{"compound": "HfTiPd4Al2", "space_group": "P-6m2", "method": "DFT (PBEsol)", "remark": "without LO-TO splitting", "top zone-centre optical mode [1/cm]": 337}
{"compound": "In-Ga-Zn compound InGa₂Zn", "space_group": "No. 123", "system": "lattice fixed to that of InGa₂Sn", "method": "hybrid DFT (HSE06)", "remark": "without LO-TO splitting", "top zone-centre optical mode [1/cm]": 121}
{"compound": "yttrium copper selenide YCuSe₂", "space_group": "No. 166", "method": "DFT (PBEsol)", "remark": "without LO-TO splitting", "top zone-centre optical mode [1/cm]": 327}
{"compound": "Rh-Al-Cu compound RhAlCu₆", "space_group": "No. 123", "method": "PET-OMat-S (machine-learned potential)", "remark": "without LO-TO splitting", "top zone-centre optical mode [1/cm]": 303}
{"compound": "In₂Ga₂Sb₃As", "space_group": "No. 156", "method": "hybrid DFT (HSE06)", "remark": "without LO-TO splitting", "top zone-centre optical mode [1/cm]": 223}
{"compound": "magnesium indium tin nitride MgIn₂SnN₄", "space_group": "No. 121", "system": "lattice fixed to that of MgGa₂SnN₄", "method": "DFT (PBEsol)", "remark": "without LO-TO splitting", "top zone-centre optical mode [1/cm]": 737}
{"compound": "Ru-Cu-Zn compound RuCuZn", "space_group": "No. 129", "method": "PET-MAD-S 1.6 (machine-learned potential)", "remark": "without LO-TO splitting", "top zone-centre optical mode [1/cm]": 261}
{"compound": "lanthanum cobalt phosphide LaCoP", "space_group": "No. 109", "system": "lattice fixed to that of LaRhP", "method": "hybrid DFT (HSE06)", "remark": "without LO-TO splitting", "top zone-centre optical mode [1/cm]": 318}